Computed values

1. m-hafnium(IV) oxide, Sn_{Hf}–W_{Hf} center: r2SCAN association energy ((Sn_{Hf}–W_{Hf})[2+] formed from Sn_{Hf}[0] + W_{Hf}[2+], isolated defects minus complex) 0.22 eV, association energy ((Sn_{Hf}–W_{Hf})[+] formed from Sn_{Hf}[0] + W_{Hf}[+], isolated defects minus complex) 0.11 eV, association energy ((Sn_{Hf}–W_{Hf})[0] formed from Sn_{Hf}[0] + W_{Hf}[0], isolated defects minus complex) 0.06 eV, association energy ((Sn_{Hf}–W_{Hf})[2−] formed from Sn_{Hf}[2−] + W_{Hf}[0], isolated defects minus complex) 0.16 eV, association energy ((Sn_{Hf}–W_{Hf})[3−] formed from Sn_{Hf}[2−] + W_{Hf}[−], isolated defects minus complex) -0.31 eV
2. alpha-aluminum(III) oxide, La_{Al}–Si_{Al} center: PBE0 (remark: some electrons of La_Al–Si_Al(-3) may be the host's own; some electrons of Si_Al(-3) may be the host's own) association energy ((La_{Al}–Si_{Al})[3−] formed from La_{Al}[0] + Si_{Al}[3−], isolated defects minus complex) 1.14 eV
3. monoclinic zirconium(IV) oxide (#14), La_{Zr}–Ti_{Zr} center: HSE06 association energy (Fermi energy at mid-gap, isolated defects minus complex) 0.39 eV, association energy (Fermi energy at the conduction band edge, isolated defects minus complex) -0.09 eV, association energy (neutral pair from neutral constituents, isolated defects minus complex) 0.64 eV
4. β-Ga2O3 (C2/m), Hf on Ga's site next to interstitial O: PBE0 association energy ((Hf_{Ga}–O_{i})[2+] formed from Hf_{Ga}[+] + O_{i}[+], isolated defects minus complex) -0.18 eV, association energy ((Hf_{Ga}–O_{i})[+] formed from Hf_{Ga}[+] + O_{i}[0], isolated defects minus complex) 0.38 eV, association energy ((Hf_{Ga}–O_{i})[−] formed from Hf_{Ga}[+] + O_{i}[2−], isolated defects minus complex) 2.11 eV
5. 4H-carborundum (#186), Cl_{C}–C_{i} center: HSE06 (remark: Cl_C–C_i(-1) has rearranged away from the named sites) association energy (Fermi energy at the conduction band edge, isolated defects minus complex) 2.89 eV
6. indium gallium zinc oxide (#10), N_{O}–H_{i} center, ordered mixed crystal: HSE06 association energy ((N_{O}–H_{i})[0] formed from N_{O}[−] + H_{i}[+], isolated defects minus complex) 1.43 eV
7. zinc-blende GaAs (F-43m), C on As's site next to Zn on Ga's site: HSE06 association energy (Fermi energy at the valence band edge, isolated defects minus complex) -0.39 eV, association energy (Fermi energy at mid-gap, isolated defects minus complex) -0.39 eV, association energy (Fermi energy at the conduction band edge, isolated defects minus complex) -0.39 eV, association energy (neutral pair from neutral constituents, isolated defects minus complex) -0.39 eV
8. beta-trisilicon tetranitride, B_{Si}–P_{Si} center: HSE06 (remark: some electrons of B_Si–P_Si(-4) may be the host's own; B_Si–P_Si(-4) may not be converged; some electrons of P_Si(-3) may be the host's own) association energy ((B_{Si}–P_{Si})[4−] formed from B_{Si}[−] + P_{Si}[3−], isolated defects minus complex) -1.34 eV
9. low quartz (silicon(IV) oxide), C_{Si}–Zr_{Si} center: PBE0 (remark: C_Si–Zr_Si(-2) has rearranged away from the named sites; the host may rearrange around C_Si–Zr_Si(-2); some electrons of C_Si(-2) may be the host's own; the host may rearrange around C_Si(-2)) association energy ((C_{Si}–Zr_{Si})[2−] formed from C_{Si}[2−] + Zr_{Si}[0], isolated defects minus complex) 2.72 eV
10. argutite (germanium(IV) oxide), Sb_{Ge}–Sb_{Ge} center: r2SCAN association energy ((Sb_{Ge}–Sb_{Ge})[2+] formed from Sb_{Ge}[+] + Sb_{Ge}[+], isolated defects minus complex) -0.41 eV
11. hafnium zirconate (#7), F_{O}–O_{i} center, ordered mixed crystal: PBE0 (remark: the host may rearrange around F_O–O_i(+1)) association energy ((F_{O}–O_{i})[+] formed from F_{O}[+] + O_{i}[0], isolated defects minus complex) 0.13 eV
12. wurtzite gallium mononitride (#186), Al_{Ga}–Fe_{Ga} center: HSE06 association energy (Fermi energy at the valence band edge, isolated defects minus complex) 0.01 eV, association energy (Fermi energy at mid-gap, isolated defects minus complex) 0.01 eV, association energy (Fermi energy at the conduction band edge, isolated defects minus complex) 0.03 eV, association energy (neutral pair from neutral constituents, isolated defects minus complex) 0.01 eV